Computed values

- intermetallic Lu2RhNi in No. 123: HSE (remark: doubtful) electronic density of states near the Fermi level (within about 0.2 eV) 0.369 states/eV per atom